Simulation summary

monoclinic zirconium oxide (space group P21/c, monoclinic), Zr-site Ni (Ni_{Zr}), μ_tot(q = 0) = 2 μB, μ_tot(q = -1) = 1 μB; r2SCAN meta-GGA (remark: the same atoms are lower as another defect; the spin is unsure; from an extrapolated curve; such barriers missed their lab check, and real ones can be far lower); Marcus barrier for electron capture in charge state 0: 2.07 eV
Al(N(CH3)2)Cl adsorbed on Al/Cu-terminated η2-CuAl(001) (axes b < c < a); rev-vdW-DF2; smallest bond length between Al of the adsorbate and Cu of the surface: 2.56 Å; minimum Al(ads)-Al(surf) bond distance: 2.67 Å; smallest bond length between N of the adsorbate and Al of the surface: 1.99 Å; Al–N bond distance in the adsorbate: 1.97 Å; C–N bond distance in the adsorbate: 1.49 Å; Al–Cl bond distance in the adsorbate: 2.16 Å